Computed values

Task: estimate the PBEsol result for YScCu (I4mm).
Answer: computed band gap 0.0 eV

Task: estimate the r²SCAN result for a (110)-oriented Ru2Ir3Zn surface (P4/mmm) (7.6 Å thick).
Answer: mean distance to the nearest neighbour 2.579 Å, distance between the film's outermost nuclei 6.173 Å and shortest distance between two atoms 2.567 Å

Task: estimate the HSEsol result for a (11-20)-oriented Li2UN2 surface (P-3m1) (3.4 Å thick) (remark: doubtful: it includes the strain energy of another functional's geometry).
Answer: surface energy 1.1 J/m²

Task: estimate the PET-OMAD-S (machine-learned potential) result for LaZr2Ir2 (I4/mmm) (remark: without LO-TO splitting).
Answer: highest zone-center phonon 220 cm⁻¹

Q: What does DD-r²SCANH give for Rb2AgCoCl6 (Fm-3m)?
A: The computed widest gap near the Fermi level is 3.176 eV and the computed gap between filled and empty levels is 3.176 eV.

Q: What does PBEsol give for a (10-10)-oriented YAlSi surface (P-62m) (12.1 Å thick)?
A: The work function is 3.2 eV.

Q: What does optB88-vdW give for a (110)-oriented CaInN surface (P4/nmm) (10.2 Å thick)?
A: The work function is 3.7 eV.

Task: estimate the HSE06 result for a thin (100)-oriented layer of CoPt2Ni4 (thickness: approx. 8 Å, indexing: ordered cell, substitution: Au for outermost Pt).
Answer: density of states within about 0.2 eV of the Fermi level 0.306 states/eV per atom, spin polarisation near the Fermi level -27.24 % and largest spin moment on one atom 2.322 μB

Task: estimate the PBEsol result for a (110)-oriented Mg2ScZn surface (P4mm) (8.9 Å thick) (remark: doubtful).
Answer: density of states within about 0.2 eV of the Fermi level 0.818 states/eV per atom

Task: estimate the r²SCAN+D3(BJ) result for LiScPdSn (F-43m).
Answer: computed smallest direct gap 1.051 eV

Task: estimate the HSE06 result for MgTi4InC2 (P-6m2).
Answer: density of states within about 0.4 eV of the Fermi level 0.372 states/eV per atom

Task: estimate the r²SCAN result for a neutral Pd-on-Pt antisite in PtPdSi (Pnma) (24-atom cell).
Answer: mean outward shift of the defect site's first shell of neighbours 0.010 Å and largest shift of a host atom 0.045 Å

Task: estimate the HSE06 result for a sheet of HfZrPtSe6 (Cm) (1 layer).
Answer: computed smallest direct gap 1.312 eV

Q: What does r²SCAN-L give for Pt9In2Bi (P4/mmm)?
A: The density of states within about 0.4 eV of the Fermi level is 0.512 states/eV per atom.

Q: What does PBEsol give for chalcostibite copper antimony disulfide (Pnma)?
A: The hole mass (harmonic mean over directions) is 2.349 m_e.

Q: What does HSE06 give for V3Nb2Cr2 (C2/m)?
A: The volume is 14 Å³ per atom.

Task: estimate the PBEsol result for a neutral Rh vacancy (site 3 of 3) in Sr2Rh4PdSb3 (P-4m2) (30-atom cell, from the pure elements).
Answer: formation energy 0.0 eV

Q: What does HISS give for a (11-20)-oriented SrLaZn2Si2 surface (P-3m1) (10.5 Å thick)?
A: The computed band gap is 0.0 eV.

Task: estimate the PBEsol result for the (11-20) surface of Ba6IrPt (R-3) (11.4 Å film).
Answer: density of states within about 0.2 eV of the Fermi level 0.983 states/eV per atom

Q: What does HSE06 give for a (11-20)-oriented Ba2SrAg surface (R3m) (6.8 Å thick)?
A: The computed band gap is 0.0 eV.

Task: estimate the PBEsol+SOC result for iron disilicide (P4/mmm).
Answer: density of states within about 0.4 eV of the Fermi level 0.419 states/eV per atom

Task: estimate the SOGGA result for a neutral S-on-Te antisite (next to 2 Nb and 1 W) in a sheet of NbWS2Te2 (36-atom cell).
Answer: density of states within about 0.4 eV of the Fermi level 0.516 states/eV per atom

Q: What does r²SCAN give for a (010)-oriented NbMoAl6 surface (C2/m) (5.8 Å thick)?
A: The surface energy is 2.0 J/m².

Q: What does r²SCAN give for a substitutional N impurity at the O site (site 1 of 6) in La3LuO6 (Pm) (1 in every 18 substituted)?
A: The net spin moment of the cell is 1 μB and the largest spin moment on one atom is 0.716 μB.

Q: What does PBEsol give for a (11-20)-oriented delafossite copper aluminum oxide surface (R-3m) (8.5 Å thick)?
A: The computed smallest direct gap is 1.610 eV.

Task: estimate the HSE06 result for a substitutional N impurity at the P site (site 1 of 8) in Ga3Al3B2P8 (R3m) (1 in every 24 substituted).
Answer: computed widest gap near the Fermi level 1.356 eV and computed gap between filled and empty levels 1.356 eV

Q: What does OFR2 give for FeGa5 (I4/mcm)?
A: The density of states within about 0.4 eV of the Fermi level is 0.535 states/eV per atom, the spin polarisation near the Fermi level is -33.00 % and the largest spin moment on one atom is 1.086 μB.

Task: estimate the HISS result for a substitutional Ga impurity at the Sn site in SrCaNi4Sn2 (P-6m2) (1 in every 8 substituted).
Answer: density of states within about 0.4 eV of the Fermi level 0.443 states/eV per atom

Task: estimate the r²SCAN result for a substitutional Al impurity at the Si site (6-fold site) in Sc3Si5 (P31m) (1 in every 15 substituted).
Answer: lattice constant a 6.331 Å, lattice constant c 3.877 Å, mean distance from the doped site to its 2 nearest neighbours 2.472 Å and change in volume per atom 1.021 %

Q: What does HSE12s give for P substituting for As in Sr2CaNAs (Imma) (1 in 8)?
A: The computed widest gap near the Fermi level is 1.150 eV and the computed gap between filled and empty levels is 1.150 eV.

Task: estimate the LDA result for a substitutional Sb impurity at the S site in Be2SSe (I-42d) (1 in every 8 substituted) (remark: doubtful).
Answer: net spin moment of the cell 0.333 μB and largest spin moment on one atom 0.079 μB

Q: What does HSE06 give for neutral interstitial O in K3TiTa2O9 (P-3m1) (30-atom supercell, referenced to the pure elements) (remark: doubtful: it includes the strain energy of another functional's geometry)?
A: The formation energy is 0.7 eV.